HSE06 gives Ta_W in freestanding 1L WSe₂ (2H phase, biaxial strain ε = −2%) (remark: depends on the cell's size; a lower bound, as the guest's own compounds aren't counted; not checked against measurements) a formation energy when neutral (W-rich, with Ta from bcc Ta) of -0.54 eV and a formation energy when neutral (Se-rich, with Ta from bcc Ta) of -2.44 eV.

rev-vdW-DF2 gives Se-site W in free-standing 2H-MoSe₂ single layer (remark: not checked against measurements) a formation energy when neutral (from bcc W and solid Se) of 5.86 eV.

rev-vdW-DF2 predicts that an adatom of Mn on free-standing monolayer 2H-WS2 (remark: its spin or shape changed in this method; not checked against measurements) has a formation energy when neutral (from α-Mn) of 3.37 eV.

rev-vdW-DF2 gives C on S's site in free-standing monolayer MoS2 (2H) under 4% biaxial tension (remark: not checked against measurements) a formation energy when neutral (from graphite and α-S) of 3.71 eV.